Calculated properties

When a Cu dopant on a Ni site (Cu_Ni) in CaF6NiRb2 (Fm-3m) (substituted fraction x = 1/4) is calculated with r²SCAN, the lattice parameter a is 8.497 angstrom, the average distance from the impurity site to the 6 nearest atoms is 2.026 angstrom and the ΔV_atom/V_atom is 0.184 %.

When the (001) facet of Mg5Ga2 (pentamagnesium digallide) (C2/c) (d_slab = 11.3 Å) is calculated with GGA-PBEsol, the DOS within ~0.2 eV of EF is 0.410 states/eV per atom.

When a neutral Ni vacancy defect (Vac_Ni) (site 2 of 3) in La2Ni9Sr (R-3m) (36-atom supercell, referenced to the pure elements) is calculated with MACE-MPA-0 (machine-learned potential), the formation enthalpy is 0.43 eV.

We ran GGA-PBEsol on NbW3 (Immm) and found that its volume is 16.1 Å3/atom.